DFT results

formula & space group & case & functional & remark & result & experimental value \\
\hline
cubic Mn$_8$N & Fm$\bar{3}$m, #225 & - & MACE-MPA-0 (machine-learned potential) & - & E$_{form}$ -0.13 eV per atom & - \\
orthorhombic KLiCu$_2$Br$_4$ & I222, #23 & - & DFT (PBEsol) & without LO-TO splitting & maximum zone-center phonon frequency (no LO-TO splitting) 305 1/cm & - \\
trigonal TiTa$_2$Si$_2$C$_5$ & P3m1, #156 & - & r²SCAN-L & - & E$_{form}$ -0.16 eV per atom & - \\
Hf2Se3Te & P3m1 & - & rVV10 & without LO-TO splitting & maximum zone-center phonon frequency (no LO-TO splitting) 209 1/cm & - \\
tetragonal Ba$_2$SrInO & P4/mmm, #123 & - & DFT (PBEsol) & - & theoretical bandgap 0.00 eV & - \\
tetragonal Rb$_2$Mg$_2$PSb & P4mm, #99 & - & hybrid DFT (HSE06) & - & theoretical minimum vertical band gap 1.767 eV & - \\
cubic PdGaAl & F$\bar{4}$3m, #216 & - & vdW-DF3-opt2 & without LO-TO splitting & maximum zone-center phonon frequency (no LO-TO splitting) 245 1/cm & - \\
monoclinic C$_2$Si$_3$ & C2/m, #12 & - & DFT (PBEsol) & - & DOS within ~0.2 eV of E$_F$ 0.125 states/eV per atom & - \\
In2AsSb & R3m & - & DFT (PBEsol) & - & volume 31.4 Å3/atom & - \\
orthorhombic TaSi$_2$ & Cmcm, #63 & - & LDA+SOC & - & DOS within ~0.2 eV of E$_F$ 0.414 states/eV per atom & - \\
rhombohedral NaAg$_2$TlCl$_6$ & R3, #146 & - & PET-OMat-S (machine-learned potential) & - & lowest ω$_{opt}$(Γ) (< 0 if imaginary) 26.53 1/cm & - \\
hexagonal SrZnSi & P6$_3$/mmc, #194 & - & DFT (r2SCAN) & - & DOS within ~0.2 eV of E$_F$ 0.176 states/eV per atom & - \\
Fr2CsBiH2F4 & I4/mmm & - & hybrid DFT (HSE06) & - & theoretical bandgap 3.01 eV & - \\
CoIrSi4 & R-3m & - & PET-OMat-S (machine-learned potential) & - & lowest ω$_{opt}$(Γ) (< 0 if imaginary) 102.2 1/cm & - \\
tetragonal Mg$_2$HgN$_2$ & I4/mmm, #139 & - & DFT (r2SCAN) & doubtful & average nearest-neighbor distance at the 2-coordinate Hg site 2.081 Å & - \\
Ga5N3As2 & R3m & +2% biaxial strain in the (10-10) plane & CHGNet 0.3.0 (machine-learned potential) & - & volume 15.7 Å3/atom & - \\
TaNbSi3C5 & P3m1 & at 1.5 GPa & DFT (r2SCAN) & doubtful: the average over energy may be far from the value at the Fermi level itself, and can even change the other way & DOS within ~0.2 eV of E$_F$ 0.314 states/eV per atom & - \\
tetragonal TiVCo$_2$As$_2$ & P$\bar{4}$m2, #115 & - & MS0 & - & volume 14.1 Å3/atom & - \\
TaTi3Mo4 & Pmmm & - & PET-OMat-S (machine-learned potential) & - & bulk elastic modulus 179 GPa & - \\
trigonal BaCo$_2$F$_6$ & P$\bar{3}$1m, #162 & uniaxial strain ε = +0.8% along [11$\bar{2}$0] & DFT (PBEsol) & - & volume 15.3 Å3/atom & - \\
tetragonal Ca$_4$AsSeSCl & I$\bar{4}$m2, #119 & uniaxial strain ε = -0.5% along [100] & DFT (PBEsol) & without LO-TO splitting & maximum zone-center phonon frequency (no LO-TO splitting) 226 1/cm & - \\
trigonal HgZn$_3$S$_2$Te$_2$ & P3m1, #156 & - & Stillinger-Weber (force field) & - & Voigt–Reuss–Hill shear modulus 28.72 GPa; VRH-averaged elastic modulus E 77.41 GPa; second-order elastic constant C$_{11}$ 140.8 GPa; second-order elastic constant C$_{12}$ 76.65 GPa; second-order elastic constant C$_{13}$ 57.56 GPa; second-order elastic constant C$_{33}$ 110.3 GPa & - \\
tetragonal Cu$_2$InGaSe$_4$ & I$\bar{4}$2m, #121 & - & DFT (r2SCAN) & - & volume 23.1 Å3/atom & - \\
trigonal InGa$_5$P$_5$Sb & P3m1, #156 & ε$_{biax}$ = +2.4% in the (0001) plane & r²SCAN+SOC & - & volume 23.4 Å3/atom & - \\
Mg4Zn3Ga & P4/mmm & - & SevenNet-l3i5 (machine-learned potential) & - & second-order elastic constant C$_{44}$ 15.07 GPa; Poisson's ratio (Voigt–Reuss–Hill average) 0.430 & - \\
LiAgZnBr4 & I-4, no. 82 & - & DFT (PBEsol) & - & bulk elastic modulus 15 GPa & - \\
orthorhombic In$_2$GaAlN$_2$P$_2$ & Amm2, #38 & - & DFT (r2SCAN) & - & In–neighbour distance averaged over the 4 closest atoms 2.351 Å & - \\
monoclinic MgCdZn$_2$Te$_3$S & Cm, #8 & - & PBEsol+D3(BJ) & doubtful: it includes the strain energy of another functional's geometry & E$_{form}$ -0.50 eV per atom & - \\
KNa2Au3C6 & C2/m & - & WC & - & CBM effective mass 0.32 m_0 & - \\
hexagonal YMgAl & P$\bar{6}$2m, #189 & - & rev-vdW-DF2 & - & DOS within ~0.2 eV of E$_F$ 0.601 states/eV per atom & - \\
ramsdellite TiO2 & Pnma & on the lattice of ZrO2 & HISS+SOC & - & theoretical bandgap 5.04 eV & unstrained TiO2 (phase not stated): band gap 3.2 eV (pure) \\
tetragonal LaCoAl$_5$ & P4/mmm, #123 & at 1.5 GPa & DFT (PBEsol) & - & lowest ω$_{opt}$(Γ) (< 0 if imaginary) 145.4 1/cm & - \\